Within r2SCAN + SOC, Ra3TeSe2 [P-3m1] is found to have a r2SCAN gap with the coupling of 2.05 eV.

Within r2SCAN + SOC, InNaSeTe [Cc, monoclinic] is found to have a r2SCAN gap with the coupling of 1.71 eV.

Within r2SCAN + SOC, F8PaRb3 [I4/mmm, tetragonal] is found to have a r2SCAN gap with the coupling of 4.86 eV.

Within r2SCAN + SOC, CsHgNaTe2 [I-4m2, tetragonal] is found to have a r2SCAN gap with the coupling of 0.62 eV.

C26H22N4O6 [P-1] was studied in r2SCAN + SOC, where its r2SCAN gap with the coupling equals 1.75 eV.

P4O6 [P21/m] was studied in r2SCAN + SOC, where its r2SCAN gap with the coupling equals 3.90 eV.

Ca2NAt [R-3m] was studied in r2SCAN + SOC, where its r2SCAN gap with the coupling equals 1.40 eV.

C19H13BrO [P-1] was studied in r2SCAN + SOC, where its r2SCAN gap with the coupling equals 2.35 eV.